Crystal; Space group; Case; Method; Remark; Result
RbInTe2; No. 140; electrons as charge carriers; HSE06 with spin–orbit coupling; -; "Seebeck coefficient at 900 K and a carrier concentration of 1e+18 cm⁻³ -568 uV/K; Seebeck coefficient at 900 K and a carrier concentration of 1e+19 cm⁻³ -374 uV/K; Seebeck coefficient at 900 K and a carrier concentration of 1e+20 cm⁻³ -208 uV/K; Seebeck coefficient at 900 K and a carrier concentration of 1e+21 cm⁻³ -87 uV/K"
C6H6AgBF4N4; No. 7; electrons as charge carriers; HSE06 with spin–orbit coupling; -; "Seebeck coefficient at 900 K and a carrier concentration of 1e+18 cm⁻³ -758 uV/K; Seebeck coefficient at 900 K and a carrier concentration of 1e+19 cm⁻³ -560 uV/K; Seebeck coefficient at 900 K and a carrier concentration of 1e+20 cm⁻³ -361 uV/K; Seebeck coefficient at 900 K and a carrier concentration of 1e+21 cm⁻³ -159 uV/K"
SrSiN2; P21/c; electrons; HSE06 with spin–orbit coupling; -; "Seebeck coefficient at 900 K and a carrier concentration of 1e+18 cm⁻³ -589 uV/K; Seebeck coefficient at 900 K and a carrier concentration of 1e+19 cm⁻³ -394 uV/K; Seebeck coefficient at 900 K and a carrier concentration of 1e+20 cm⁻³ -222 uV/K; Seebeck coefficient at 900 K and a carrier concentration of 1e+21 cm⁻³ -116 uV/K"
BaAg2SnSe2S2; C2; holes; r2SCAN with spin–orbit coupling; The undoped crystal's own electrons and holes change the coefficient by 10 μV/K or more up to 10¹⁸ per cm³ at 900 K, and the second set's often at heavier doping and lower temperature too. Those values hang on the gap, and on giving electrons and holes the same relaxation time. r2SCAN usually makes a gap too narrow. HSE06 gives these bands a gap of 1.10 eV; "Seebeck coefficient at 900 K and a carrier concentration of 1e+18 cm⁻³ 221 uV/K; Seebeck coefficient at 900 K and a carrier concentration of 1e+19 cm⁻³ 333 uV/K; Seebeck coefficient at 900 K and a carrier concentration of 1e+20 cm⁻³ 160 uV/K"
orthorhombic perovskite yttrium indium oxide; -; electrons as charge carriers; HSE06 with spin–orbit coupling; -; "Seebeck coefficient at 900 K and a carrier concentration of 1e+18 cm⁻³ -512 uV/K; Seebeck coefficient at 900 K and a carrier concentration of 1e+19 cm⁻³ -316 uV/K; Seebeck coefficient at 900 K and a carrier concentration of 1e+20 cm⁻³ -139 uV/K"
zinc oxide; No. 186; p-type carriers; r2SCAN with spin–orbit coupling; The undoped crystal's own electrons and holes change the coefficient by 10 μV/K or more up to 10¹⁸ per cm³ at 900 K, and the second set's often at heavier doping and lower temperature too. Those values hang on the gap, and on giving electrons and holes the same relaxation time. r2SCAN usually makes a gap too narrow. HSE06 gives these bands a gap of 2.45 eV; "Seebeck coefficient at 900 K and a carrier concentration of 1e+18 cm⁻³ 752 uV/K; Seebeck coefficient at 900 K and a carrier concentration of 1e+19 cm⁻³ 602 uV/K; Seebeck coefficient at 900 K and a carrier concentration of 1e+20 cm⁻³ 405 uV/K; Seebeck coefficient at 900 K and a carrier concentration of 1e+21 cm⁻³ 214 uV/K"
ZnInF3; Cmcm; holes; HSE06 with spin–orbit coupling; -; "Seebeck coefficient at 900 K and a carrier concentration of 1e+18 cm⁻³ 33 uV/K; Seebeck coefficient at 900 K and a carrier concentration of 1e+19 cm⁻³ 305 uV/K; Seebeck coefficient at 900 K and a carrier concentration of 1e+20 cm⁻³ 291 uV/K; Seebeck coefficient at 900 K and a carrier concentration of 1e+21 cm⁻³ 81 uV/K"
vanadium nitride; No. 109; p-type carriers; HSE06 with spin–orbit coupling; -; "Seebeck coefficient at 900 K and a carrier concentration of 1e+18 cm⁻³ 118 uV/K; Seebeck coefficient at 900 K and a carrier concentration of 1e+19 cm⁻³ 170 uV/K; Seebeck coefficient at 900 K and a carrier concentration of 1e+20 cm⁻³ 184 uV/K; Seebeck coefficient at 900 K and a carrier concentration of 1e+21 cm⁻³ 75 uV/K"
ZnBeSe2; Pmn21; holes; HSE06 with spin–orbit coupling; -; "Seebeck coefficient at 900 K and a carrier concentration of 1e+18 cm⁻³ 613 uV/K; Seebeck coefficient at 900 K and a carrier concentration of 1e+19 cm⁻³ 416 uV/K; Seebeck coefficient at 900 K and a carrier concentration of 1e+20 cm⁻³ 231 uV/K; Seebeck coefficient at 900 K and a carrier concentration of 1e+21 cm⁻³ 97 uV/K"
RbInW2O8; No. 164; electrons as charge carriers; r2SCAN with spin–orbit coupling; The electrons are so heavy that they may hop rather than move in bands, which the calculation assumes; "Seebeck coefficient at 900 K and a carrier concentration of 1e+18 cm⁻³ -803 uV/K; Seebeck coefficient at 900 K and a carrier concentration of 1e+19 cm⁻³ -605 uV/K; Seebeck coefficient at 900 K and a carrier concentration of 1e+20 cm⁻³ -406 uV/K; Seebeck coefficient at 900 K and a carrier concentration of 1e+21 cm⁻³ -202 uV/K"
BiAlS3; P21/c; electrons; r2SCAN with spin–orbit coupling; -; "Seebeck coefficient at 900 K and a carrier concentration of 1e+18 cm⁻³ -749 uV/K; Seebeck coefficient at 900 K and a carrier concentration of 1e+19 cm⁻³ -550 uV/K; Seebeck coefficient at 900 K and a carrier concentration of 1e+20 cm⁻³ -352 uV/K; Seebeck coefficient at 900 K and a carrier concentration of 1e+21 cm⁻³ -152 uV/K"
gallium iodate; No. 173; electrons as charge carriers; r2SCAN with spin–orbit coupling; -; "Seebeck coefficient at 900 K and a carrier concentration of 1e+18 cm⁻³ -740 uV/K; Seebeck coefficient at 900 K and a carrier concentration of 1e+19 cm⁻³ -541 uV/K; Seebeck coefficient at 900 K and a carrier concentration of 1e+20 cm⁻³ -343 uV/K; Seebeck coefficient at 900 K and a carrier concentration of 1e+21 cm⁻³ -150 uV/K"
Ba2Y2O5; P4/mmm; electrons; HSE06 with spin–orbit coupling; -; "Seebeck coefficient at 900 K and a carrier concentration of 1e+18 cm⁻³ -599 uV/K; Seebeck coefficient at 900 K and a carrier concentration of 1e+19 cm⁻³ -401 uV/K; Seebeck coefficient at 900 K and a carrier concentration of 1e+20 cm⁻³ -212 uV/K; Seebeck coefficient at 900 K and a carrier concentration of 1e+21 cm⁻³ -78 uV/K"
La3BiO7; Cmcm; electrons; HSE06 with spin–orbit coupling; -; "Seebeck coefficient at 900 K and a carrier concentration of 1e+18 cm⁻³ -603 uV/K; Seebeck coefficient at 900 K and a carrier concentration of 1e+19 cm⁻³ -405 uV/K; Seebeck coefficient at 900 K and a carrier concentration of 1e+20 cm⁻³ -216 uV/K; Seebeck coefficient at 900 K and a carrier concentration of 1e+21 cm⁻³ -70 uV/K"
ordered Sr0.5Ca0.5CrO4; No. 119; electrons as charge carriers; r2SCAN with spin–orbit coupling; -; "Seebeck coefficient at 900 K and a carrier concentration of 1e+18 cm⁻³ -694 uV/K; Seebeck coefficient at 900 K and a carrier concentration of 1e+19 cm⁻³ -496 uV/K; Seebeck coefficient at 900 K and a carrier concentration of 1e+20 cm⁻³ -301 uV/K; Seebeck coefficient at 900 K and a carrier concentration of 1e+21 cm⁻³ -129 uV/K"
AgGa(SO4)2; No. 12; p-type carriers; HSE06 with spin–orbit coupling; The holes are so heavy that they may hop rather than move in bands, which the calculation assumes; "Seebeck coefficient at 900 K and a carrier concentration of 1e+18 cm⁻³ 826 uV/K; Seebeck coefficient at 900 K and a carrier concentration of 1e+19 cm⁻³ 628 uV/K; Seebeck coefficient at 900 K and a carrier concentration of 1e+20 cm⁻³ 429 uV/K; Seebeck coefficient at 900 K and a carrier concentration of 1e+21 cm⁻³ 228 uV/K"